DFT results

compound, system, theory, total Hirshfeld charge of the reactant 1 fragment [e]
an intermediate of the gas-phase reaction Hf(CH3O)3Cp + cyclo[NHSiH2NHSiH2] → Hf(NHSiH2NHSiH2OCH3)(CH3O)2Cp, "singlet, with both the old and the new bonds, off the path; second reactant: a molecular model of a silazane ring of two Si; surface modeled: silicon nitride", ωB97X-D3(BJ), 0.14